* Tl2TcBr4Cl2 in C2/m: r2SCAN+rVV10 dNN(Tc–Cl) 2.35 Å, dNN(Tc–Br) 2.52 Å, dNN(Tl–Cl) 3.25 Å
* cubic MgIr2Ga in Fm-3m, No. 225: DFT (r2SCAN) L* 73, CIE 1976 a* coordinate -2, CIELAB b* (+ yellow, − blue) -1, C* 2
* trigonal caesium gadolinium sulfate in P-3, No. 147: DFT (r2SCAN) elastic constant C11 31.1 GPa, elastic constant C12 -2.4 GPa, elastic constant C13 9.9 GPa, elastic constant C33 26.2 GPa, elastic constant C44 14.2 GPa, elastic constant C14 0.8 GPa
* orthorhombic YZnInSe3 in Cmcm, No. 63: r2SCAN+rVV10 conduction-band effective mass 0.66 m0
* hexagonal Sr2Cu2SbP in P-6m2, No. 187: DFT (r2SCAN) elastic constant C11 130 GPa, elastic constant C12 42.5 GPa, elastic constant C13 34.1 GPa, elastic constant C33 82.1 GPa, elastic constant C44 35.8 GPa
* NaY2SbO6 in R3: DFT (r2SCAN) average volume per atom 13.6 Å^3/atom
* monoclinic Sc8CoPd2 in C2/m, No. 12: DFT (r2SCAN) Co local moment -1.16 μ_B
* double perovskite Sr2LuIrO6: hybrid DFT (HSE06) theoretical electronic band gap 0.81 eV
* cubic ScPtZn2 in Fm-3m, No. 225: DFT (r2SCAN) imaginary part of the dielectric constant due to interband transitions at 0.5 eV 20, imaginary part of the dielectric constant due to interband transitions at 0.75 eV 7.7, imaginary part of the dielectric constant due to interband transitions at 1 eV 7.9, imaginary part of the dielectric constant due to interband transitions at 1.25 eV 10, imaginary part of the dielectric constant due to interband transitions at 1.5 eV 13, imaginary part of the dielectric constant due to interband transitions at 2 eV 23
* monoclinic ZnFe2(PO4)2 in C2/c, No. 15: hybrid DFT (HSE06) max abs(m) in Fe atomic spheres 3.44 μ_B
* monoclinic Cs2Hg2UBr6 in C2/m, No. 12: r2SCAN+rVV10 avg. Bader vol. (Cs) 40.0 Å³, avg. Bader vol. (Hg) 39.5 Å³, avg. Bader vol. (U) 20.2 Å³, avg. Bader vol. (Br) 39.2 Å³
* orthorhombic Au14InAl in Amm2, No. 38: DFT (r2SCAN) E_form -0.07 eV atom⁻¹
* tetragonal HgMnGa4S8 in P-4, No. 81: DFT (r2SCAN) antiferromagnetic ordering temperature 9.5 K, T_MFA 16 K, asymptotic Curie temperature -22 K, width of the magnon spectrum 2.0 meV, fastest spin-wave speed 1.6 km/s, velocity of the slowest spin waves 0.48 km/s
* tetragonal Mg2Co2Si in P4/mbm, No. 127: DFT (r2SCAN) (remark: With all its spins parallel, the crystal lies 15 meV per spin above this order in r2SCAN, which is far more than in the model. So its spins don't follow the model, and none of these values can be relied on) average spin moment ms per Co site including the moments it induces 0.97 μ_B
* rhombohedral Cs3Rb4NaBr8 in R-3m, No. 166: hybrid DFT (HSE06) theoretical electronic band gap 5.30 eV
* monoclinic Sc4GeAs2S in P2/m, No. 10: hybrid DFT (HSE06) theoretical electronic band gap 0.00 eV